## CoPt2Cu4 [Immm], (010) surface, 9.0 Å film
r2SCAN meta-GGA results
N(E) within ~0.2 eV of E_F: 0.500 states/eV per atom
spin polarisation near the Fermi level: -27.13 %
highest spin moment of any atom: 2.284 μB

## Sc₄AuGa₃ (110) surface [P4/mmm], 4.7 Å thick layer
r2SCAN meta-GGA results
N(E) within ~0.2 eV of E_F: 1.124 states/eV per atom

## La₃Zn₂Al (110) surface [P4/mmm], 5.2 Å thick layer
DFT (PBEsol) results
remark: doubtful
N(E) within ~0.2 eV of E_F: 1.304 states/eV per atom

## NbSn₃S₈ [P2/m], two-dimensional crystal, 1 layer thick
r2SCAN+D3(BJ) results
remark: doubtful: the cells may differ in a second way, such as a distortion that only some of them made, so their differences needn't come from the stated change
N(E) within ~0.2 eV of E_F: 0.164 states/eV per atom

## CoNi3Cu2 [P4mm]
r2SCAN+rVV10 results
N(E) within ~0.2 eV of E_F: 0.940 states/eV per atom
spin polarisation near the Fermi level: -70.32 %
highest spin moment of any atom: 1.983 μB

## MnFe4 [Fmmm], (010) surface, 3.9 Å film
AM05 results
remark: doubtful
N(E) within ~0.2 eV of E_F: 1.063 states/eV per atom
spin polarisation near the Fermi level: -21.62 %
highest spin moment of any atom: 2.502 μB

## Hf₅N₄ (100) surface [I4/m], 14.2 Å thick layer
HSE06 hybrid DFT results
N(E) within ~0.2 eV of E_F: 0.361 states/eV per atom

## Ta₃Ni₂ (110) surface [I4/mmm], 8.9 Å thick layer
HSE06 hybrid DFT results
N(E) within ~0.2 eV of E_F: 0.698 states/eV per atom

## LaRhSiN (100) surface [P4/nmm], 7.9 Å thick layer
r2SCAN meta-GGA results
N(E) within ~0.2 eV of E_F: 0.326 states/eV per atom

## InSb-IV [Cmcm], (110) surface, 4.3 Å film
DFT (PBEsol) results
remark: doubtful: the cells may differ in a second way, such as a distortion that only some of them made, so their differences needn't come from the stated change
N(E) within ~0.2 eV of E_F: 0.544 states/eV per atom

## Ag2In2Sn [P4/mbm]
r2SCAN+SOC results
remark: doubtful
N(E) within ~0.2 eV of E_F: 0.437 states/eV per atom

## WCo3 [I4/mmm]
r2SCAN meta-GGA results
N(E) within ~0.2 eV of E_F: 0.478 states/eV per atom
spin polarisation near the Fermi level: -16.25 %
highest spin moment of any atom: 1.150 μB

## BaPd2SnSb [P21/m]
WC results
remark: doubtful
N(E) within ~0.2 eV of E_F: 0.483 states/eV per atom

## Ni₃Ga₂Al (101̄0) surface [P3̄m1], 10.5 Å thick layer
r2SCAN+rVV10 results
N(E) within ~0.2 eV of E_F: 0.485 states/eV per atom

## Y₄AgZn (110) surface [P4/mmm], 12.5 Å thick layer
HSE06 hybrid DFT results
N(E) within ~0.2 eV of E_F: 0.953 states/eV per atom

## Sc₃RhGa₂ (110) surface [P4/mmm], 4.6 Å thick layer
HSE06 hybrid DFT results
N(E) within ~0.2 eV of E_F: 0.813 states/eV per atom

## TiCu₂Al (101̄0) surface [P6₃/mmc], 3.5 Å thick layer
DFT (PBEsol) results
N(E) within ~0.2 eV of E_F: 1.181 states/eV per atom

## Hf10Ga6N [P-31m], (10-11) surface, 8.7 Å film
r2SCAN meta-GGA results
N(E) within ~0.2 eV of E_F: 0.804 states/eV per atom

## TiNbCAs (112̄0) surface [P3̄m1], 6.5 Å thick layer
HSE06 hybrid DFT results
N(E) within ~0.2 eV of E_F: 0.298 states/eV per atom

## Ba4SrZn5 [P4/mmm], (110) surface, 8.4 Å film
r2SCAN meta-GGA results
N(E) within ~0.2 eV of E_F: 0.908 states/eV per atom

## ordered W₀.₅Mo₀.₅, slab model of the (100) surface, ≈8 Å thick, Mo → Nb substitution at the outermost Mo sites
TASK results
N(E) within ~0.2 eV of E_F: 0.708 states/eV per atom

## AlB₂ (101̄1) surface [P6/mmm], 18.3 Å thick layer
r2SCAN+D3(BJ)-ATM results
N(E) within ~0.2 eV of E_F: 0.089 states/eV per atom

## CaBi [P6₃/mmc]
r2SCAN meta-GGA results
N(E) within ~0.2 eV of E_F: 0.335 states/eV per atom
avg. Fermi velocity v_F: 7.830 10⁵ m/s

## TaWMo₄Al₂ [R3̄m]
HSE06 hybrid DFT results
N(E) within ~0.2 eV of E_F: 0.699 states/eV per atom

## CaGa₃Al (100) surface [I4mm], 6.5 Å thick layer
r2SCAN+SOC results
N(E) within ~0.2 eV of E_F: 0.458 states/eV per atom

## La5AgZn4, (110) film, about 8 Å thick
SOGGA results
N(E) within ~0.2 eV of E_F: 0.978 states/eV per atom

## Sr₂Au₃Ag (010) surface [Cm], 7.1 Å thick layer
DFT (PBEsol) results
N(E) within ~0.2 eV of E_F: 0.380 states/eV per atom

## Sc₃PdO (100) surface [I4/mcm], 9.0 Å thick layer
DFT (PBEsol) results
N(E) within ~0.2 eV of E_F: 0.945 states/eV per atom

## VCr (111) surface [Fd3̄m], 10.0 Å thick layer
MS-B86bl results
N(E) within ~0.2 eV of E_F: 1.131 states/eV per atom

## Pd₆SiSb₂ [P6̄2m]
HSE06 hybrid DFT results
N(E) within ~0.2 eV of E_F: 0.347 states/eV per atom

## TaPd2Zn, (110) film, about 8 Å thick
HSE06 hybrid DFT results
N(E) within ~0.2 eV of E_F: 0.452 states/eV per atom

## PtGe₂ [Fm3̄m]
DFT (PBEsol) results
N(E) within ~0.2 eV of E_F: 0.420 states/eV per atom
avg. Fermi velocity v_F: 7.447 10⁵ m/s